Calculated properties

Task: estimate the r²SCAN result for lanthanum at the indium position in indium-oxygen glass (40 at.% In and 60 at.% O) (⟨…⟩ over sites) (remark: the same calculation in HSE06 failed its lab check; a learned potential made the glass).
Answer: (+/0) donor level above the valence band 0.05 eV

Q: What does HSE give for copper at the tin position in tin-oxygen glass (33.3 at.% Sn and 66.7 at.% O) (⟨…⟩ over sites) (remark: this method failed its lab check; a learned potential made the glass)?
A: The (0/-) acceptor level above the valence band is 1.32 eV, the (0/-) acceptor level below the conduction band is 0.99 eV, the (-/2-) double acceptor level above the valence band is 1.60 eV, the (-/2-) double acceptor level below the conduction band is 0.71 eV, the (0/2-) transition level above the valence band is 1.46 eV and the (0/2-) transition level below the conduction band is 0.85 eV.

Q: What does HSE give for iron at the gallium position in gallium-oxygen glass (40 at.% Ga and 60 at.% O) (⟨…⟩ over sites) (remark: this method failed its lab check; a learned potential made the glass; only 1 of 6 sites gave a value)?
A: The (-/2-) double acceptor level above the valence band is 4.98 eV and the (-/2-) double acceptor level below the conduction band is -1.12 eV.

Q: What does r²SCAN give for yttrium at the aluminum position in aluminum-oxygen glass (40 at.% Al and 60 at.% O) (⟨…⟩ over sites) (remark: the same calculation in HSE06 failed its lab check; a learned potential made the glass)?
A: The (+/0) donor level above the valence band is 0.04 eV and the (0/-) acceptor level above the valence band is 4.60 eV.

Q: What does r²SCAN give for fluorine in an interstitial position in lanthanum-oxygen glass (40 at.% La and 60 at.% O) (⟨…⟩ over sites) (remark: the same calculation in HSE06 failed its lab check; a learned potential made the glass)?
A: The (0/-) acceptor level above the valence band is 0.15 eV.

Task: estimate the r²SCAN result for S on O's site in amorphous Hf2Si2O5N2 (mean over sites) (remark: the same calculation in HSE06 failed its lab check in oxides; a learned potential made the glass).
Answer: (2+/+) double donor level above the valence band 0.80 eV, (+/0) donor level above the valence band 0.16 eV, (0/-) acceptor level above the valence band 3.14 eV and (2+/0) transition level above the valence band 0.48 eV

Task: estimate the HSE result for bromine at the nitrogen position in silicon-nitrogen-oxygen glass (40 at.% Si, 40 at.% N and 20 at.% O) (⟨…⟩ over sites) (remark: this method failed its lab check in oxides; a learned potential made the glass).
Answer: (2+/0) transition level above the valence band 1.20 eV and (2+/0) transition level below the conduction band 3.49 eV

Q: What does HSE give for platinum at the hafnium position in hafnium-oxygen glass (33.3 at.% Hf and 66.7 at.% O) (⟨…⟩ over sites) (remark: this method failed its lab check; a learned potential made the glass)?
A: The (2-/3-) triple acceptor level above the valence band is 4.05 eV, the (2-/3-) triple acceptor level below the conduction band is 1.56 eV, the (3-/4-) transition level above the valence band is 3.51 eV, the (3-/4-) transition level below the conduction band is 2.11 eV, the (0/2-) transition level above the valence band is 2.45 eV and the (0/2-) transition level below the conduction band is 3.16 eV.

Task: estimate the r²SCAN result for germanium at the silicon position in silicon-nitrogen-oxygen glass (36.4 at.% Si, 18.2 at.% N and 45.5 at.% O) (⟨…⟩ over sites) (remark: the same calculation in HSE06 failed its lab check in oxides; a learned potential made the glass).
Answer: (+/0) donor level above the valence band -0.36 eV, (0/-) acceptor level above the valence band 3.49 eV, (-/2-) double acceptor level above the valence band 3.21 eV and (0/2-) transition level above the valence band 3.35 eV

Task: estimate the HSE result for indium at the titanium position in titanium-oxygen glass (33.3 at.% Ti and 66.7 at.% O) (⟨…⟩ over sites) (remark: this method failed its lab check; a learned potential made the glass; the carrier often lies away from the defect).
Answer: (-/2-) double acceptor level above the valence band 3.60 eV, (-/2-) double acceptor level below the conduction band 0.64 eV, (2-/3-) triple acceptor level above the valence band 3.80 eV, (2-/3-) triple acceptor level below the conduction band 0.44 eV, (-/3-) transition level above the valence band 3.70 eV and (-/3-) transition level below the conduction band 0.54 eV

Q: What does r²SCAN give for a native oxygen interstitial in aluminum-hafnium-oxygen glass (25 at.% Al, 12.5 at.% Hf and 62.5 at.% O) (⟨…⟩ over sites) (remark: the same calculation in HSE06 failed its lab check; a learned potential made the glass)?
A: The (+/0) donor level above the valence band is 0.22 eV, the (0/-) acceptor level above the valence band is 1.07 eV, the (-/2-) double acceptor level above the valence band is 0.83 eV and the (0/2-) transition level above the valence band is 0.95 eV.

Task: estimate the HSE result for Ga on Zn's site in amorphous ZnSnO3 (mean over sites) (remark: this method failed its lab check; a learned potential made the glass; only 1 of 6 sites gave a value).
Answer: (+/-) transition level above the valence band 3.09 eV and (+/-) transition level below the conduction band -0.43 eV